SrCa2N2 (P-3m1), (11-20) surface, 9.8 Å film by r²SCAN => valence band maximum below the vacuum level 2.86 eV
SnBr2 (P-3m1), sheet, 4 layers by rev-vdW-DF2 => valence band maximum below the vacuum level 6.51 eV
tetragonal potassium borohydride(001), 16.3-Å-thick slab by PBEsol+D3(BJ) => valence band maximum below the vacuum level 6.58 eV
orthorhombic ZrSnS<sub>2</sub>Se<sub>2</sub> (Pmn2<sub>1</sub>, orthorhombic), 2D sheet, 2L by GGA-PBEsol => valence band maximum below the vacuum level 6.22 eV
tetragonal YScN<sub>2</sub>(001) (I4<sub>1</sub>/amd, tetragonal), 7.0-Å-thick slab by TASK => valence band maximum below the vacuum level 2.86 eV
tetragonal MgZrN<sub>2</sub>(101) (I4<sub>1</sub>/amd, tetragonal), 16.0-Å-thick slab by LDA => valence band maximum below the vacuum level 4.47 eV
rhombohedral KBiSSe(11-20) (R3m, rhombohedral), 6.2-Å-thick slab by rMS-RPBEl => valence band maximum below the vacuum level 4.37 eV
monoclinic TiGeO<sub>4</sub>(001) (P2<sub>1</sub>/c, monoclinic), 9.8-Å-thick slab by r²SCAN => valence band maximum below the vacuum level 7.11 eV
cubic RhAsTe(001) (P2<sub>1</sub>3, cubic), 15.4-Å-thick slab by OFR2 => valence band maximum below the vacuum level 4.84 eV
ordered GaSe<sub>0.5</sub>S<sub>0.5</sub>, neutral antisite selenium on the gallium sublattice (Se<sub>Ga</sub>) (next to 1 Ga, 1 S and 2 Se) in a sheet, 32 atoms per supercell by r2SCAN+D3(BJ)-ATM (remark: doubtful) => valence band maximum below the vacuum level 5.62 eV
rhombohedral In<sub>3</sub>Te<sub>2</sub>(11-20) (R-3m, rhombohedral), 4.3-Å-thick slab by HISS => valence band maximum below the vacuum level 5.09 eV
Tl2Te3 (C2/c), (010) surface, 6.5 Å film by r²SCAN => valence band maximum below the vacuum level 4.67 eV